DFT results

[r²SCAN + spin-orbit coupling] CuIn3P2S2 in P-4m2, holes (remark: The undoped crystal's own electrons and holes change the coefficient by 10 μV/K or more up to 10¹⁸ per cm³ at 300 K, up to 10¹⁹ at 600 K and up to 10²⁰ at 900 K, and the second set's often at heavier doping and lower temperature too. Those values, of which some even have their sign reversed, hang on the gap, and on giving electrons and holes the same relaxation time. r2SCAN usually makes a gap too narrow. HSE06 gives these bands a gap of 1.02 eV): Seebeck coefficient at 300 K (doping 1e+18 per cm³) = 565 μV/K, Seebeck coefficient at 300 K (doping 1e+19 per cm³) = 390 μV/K, Seebeck coefficient at 300 K (doping 1e+20 per cm³) = 221 μV/K, Seebeck coefficient at 300 K (doping 1e+21 per cm³) = 87 μV/K